Crystal, Symmetry, Method, Result
C13H11NNiO6, P-1, r2SCAN+rVV10, per-atom electron population of the occupied C(2p) states 2.6; band center ε_2p − E_VBM of occupied C states -5.41 eV; per-atom electron population of the occupied O(2p) states 4.8; band center ε_2p − E_VBM of occupied O states -4.16 eV
MnFeCrSe4, P4122, r2SCAN meta-GGA, per-atom electron population of the occupied Se(4p) states 4.8; occupied Se 4p band centre relative to E_F -3.34 eV
Al1 As2 K1 O7, "P-1, no. 2", r2SCAN meta-GGA, per-atom electron population of the occupied As(4p) states 1.2; band center ε_4p − E_VBM of occupied As states -4.80 eV; per-atom electron population of the occupied O(2p) states 5.0; band center ε_2p − E_VBM of occupied O states -2.36 eV
Hf9 In1 Sn2, "P4/mmm, no. 123", r2SCAN meta-GGA, per-atom electron population of the occupied Sn(5s) states 1.2; occupied Sn 5s band centre relative to E_F -8.51 eV; per-atom electron population of the occupied Sn(5p) states 3.0; occupied Sn 5p band centre relative to E_F -3.37 eV
K2UO4, I4/mmm, r2SCAN meta-GGA, per-atom electron population of the occupied K(3p) states 6.0; band center ε_3p − E_VBM of occupied K states -12.31 eV; per-atom electron population of the occupied U(6d) states 1.7; band center ε_6d − E_VBM of occupied U states -3.15 eV; per-atom electron population of the occupied U(5f) states 2.5; band center ε_5f − E_VBM of occupied U states -1.88 eV
ordered CaNi2Sn0.5Si0.5, "P-3m1, no. 164", r2SCAN meta-GGA, per-atom electron population of the occupied Si(3p) states 3.5; occupied Si 3p band centre relative to E_F -3.32 eV
K2 Pb2 Se6 U1, "C2/m, no. 12", r2SCAN+rVV10, per-atom electron population of the occupied U(5f) states 2.8; band center ε_5f − E_VBM of occupied U states -0.97 eV; per-atom electron population of the occupied Se(4p) states 4.5; band center ε_4p − E_VBM of occupied Se states -1.63 eV
Cr1 F6 H8 N2, "P-3m1, no. 164", r2SCAN+U+rVV10, per-atom electron population of the occupied N(2p) states 4.2; band center ε_2p − E_VBM of occupied N states -6.82 eV; per-atom electron population of the occupied H(1s) states 0.4; band center ε_1s − E_VBM of occupied H states -6.87 eV; per-atom electron population of the occupied Cr(3d) states 3.7; band center ε_3d − E_VBM of occupied Cr states -3.27 eV
Cu1 Ge1 Sc1 Te3, "Cmcm, no. 63", r2SCAN+rVV10, per-atom electron population of the occupied Cu(3d) states 9.7; occupied Cu 3d band centre relative to E_F -3.36 eV; per-atom electron population of the occupied Sc(3d) states 1.8; occupied Sc 3d band centre relative to E_F -2.65 eV; per-atom electron population of the occupied Ge(4s) states 1.9; occupied Ge 4s band centre relative to E_F -7.73 eV
HfRhPdGa, I-4m2, r2SCAN meta-GGA, per-atom electron population of the occupied Hf(5d) states 2.9; occupied Hf 5d band centre relative to E_F -3.33 eV; per-atom electron population of the occupied Rh(4d) states 8.3; occupied Rh 4d band centre relative to E_F -3.06 eV; per-atom electron population of the occupied Pd(4d) states 9.2; occupied Pd 4d band centre relative to E_F -4.23 eV
Mg5BiSb2, Immm, r2SCAN+rVV10, per-atom electron population of the occupied Sb(5p) states 4.8; occupied Sb 5p band centre relative to E_F -2.64 eV
C6H16Cl2N2O3, "P2_1, no. 4", r2SCAN+rVV10, per-atom electron population of the occupied N(2p) states 3.7; band center ε_2p − E_VBM of occupied N states -7.01 eV; per-atom electron population of the occupied Cl(3p) states 5.7; band center ε_3p − E_VBM of occupied Cl states -0.63 eV